Simulation summary

Within r²SCAN, the recoil ejection of HfF from the surface of fluorinated m-HfO₂(1̄11) (18.3 F/nm²) (collective outward-normal kick to HfF, 4 Hf-O and 4 Hf-F surface bonds, Hf 2.02 Å below the highest atom, 1.31 nm² cell, 0 K) is found to have a mean Hf–O anchoring bond length, pre-kick of 2.35 Å, a mean Hf–F anchoring bond length, pre-kick of 2.21 Å, a Hf-F bond length within the group before the kick of 1.88 Å, a net Bader charge on the group before the kick of 2.09 e, a pre-kick Bader charge of the kicked Hf of 2.74 e and an average QTAIM charge of the F atoms directly bonded to it before the impulse of -0.74 e.